{"formula": "substitutional Zr on the Ru site in amorphous Ru70Ta30", "case": "unweighted average over sites", "xc": "PBEsol on r2SCAN geometries", "remark": "not checked against measurements; a learned potential made the glass; some hops differ from the host atom's; only 2 sites gave a value; sites were chosen for an easy hop of the host's atom", "binding energy to a neighbouring Ru vacancy (positive if they attract) [eV]": 0.96}
{"formula": "substitutional Sn on the Ru site in amorphous Ru72B28", "case": "unweighted average over sites", "xc": "PBEsol on r2SCAN geometries", "remark": "not checked against measurements; a learned potential made the glass; some hops differ from the host atom's; sites were chosen for an easy hop of the host's atom", "binding energy to a neighbouring Ru vacancy (positive if they attract) [eV]": 0.50}
{"formula": "substitutional Au on the Ru site in amorphous Ru50Ti50", "case": "unweighted average over sites", "xc": "r²SCAN", "remark": "not checked against measurements; a learned potential made the glass; some hops differ from the host atom's; sites were chosen for an easy hop of the host's atom", "binding energy to a neighbouring Ru vacancy (positive if they attract) [eV]": 0.18}
{"formula": "substitutional Mg on the Ru site in amorphous Ru50Zr50", "case": "unweighted average over sites", "xc": "r²SCAN", "remark": "not checked against measurements; a learned potential made the glass; some hops differ from the host atom's; sites were chosen for an easy hop of the host's atom", "binding energy to a neighbouring Ru vacancy (positive if they attract) [eV]": -0.13}
{"formula": "substitutional Hf on the Ru site in amorphous Ru72B28", "case": "unweighted average over sites", "xc": "r²SCAN", "remark": "not checked against measurements; a learned potential made the glass; some hops differ from the host atom's; only 1 site gave a value; sites were chosen for an easy hop of the host's atom", "binding energy to a neighbouring Ru vacancy (positive if they attract) [eV]": 0.31}